Within Boltzmann equation in r²SCAN+U, Pt₂TiO₆ in #136 (temperature: 300) is found to have a κl,avg (300 K, phonon BTE, r2SCAN+U) of 29.86 W m⁻¹ K⁻¹, a lattice thermal conductivity along the least conductive direction at 300 K (BTE, r2SCAN+U) of 26.65 W m⁻¹ K⁻¹, a r2SCAN+U Boltzmann-transport phonon thermal conductivity anisotropy factor (highest/lowest direction) at T = 300 K of 1.36, a mean phonon Γ/ω at 300 K (r2SCAN+U BTE) of 0.77 % and a relative contribution of phonon coherences to the lattice thermal conductivity at 300 K (BTE, r2SCAN+U) of 1.18 %.
In experiments on CuO (C2/c), the thermal conductivity is 17.7 W/(m K) (ceramic, 311 K, bulk density 6.76 g/cm3). CuO in #127 (temperature: 300) was studied in Boltzmann equation in r²SCAN+U (remark: without scattering by spins), where its κl,avg (300 K, phonon BTE, r2SCAN+U) equals 37.57 W m⁻¹ K⁻¹, its r2SCAN+U phonon thermal conductivity at 300 K in the direction of poorest heat conduction equals 25.87 W m⁻¹ K⁻¹ and its r2SCAN+U anisotropy ratio (max/min) of the lattice thermal conductivity at 300 K equals 2.4.
PtVF₈ in #53 (temperature: 300) was studied in Boltzmann equation in r²SCAN+U+rVV10 (remark: without scattering by spins), where its κl,avg (300 K, phonon BTE, r2SCAN+U) equals 4.62 W m⁻¹ K⁻¹.
Within Boltzmann equation in r²SCAN+U, CuBe₃AlO₅ in #160 (temperature: 300, grain: 20) is found to have a κl,avg (300 K, phonon BTE, r2SCAN+U) of 87.55 W m⁻¹ K⁻¹, a lattice thermal conductivity along the least conductive direction at 300 K (BTE, r2SCAN+U) of 34.07 W m⁻¹ K⁻¹, a r2SCAN+U Boltzmann-transport phonon thermal conductivity anisotropy factor (highest/lowest direction) at T = 300 K of 3.35, a mean phonon Γ/ω at 300 K (r2SCAN+U BTE) of 0.56 %, a relative contribution of phonon coherences to the lattice thermal conductivity at 300 K (BTE, r2SCAN+U) of 0.21 % and a mean phonon thermal conductivity κph at 300 K and 20 nm grain size calculated using r2SCAN with a Hubbard U correction of 23.0 W m⁻¹ K⁻¹.